First-principles data

Lu2AsPO8 (space group I-4m2) was studied in B3PW91 (remark: doubtful: it includes the strain energy of another functional's geometry), where its LuPO4–LuAsO4 mixing energy (I41/amd endmembers as reference) equals 5.844 meV per atom.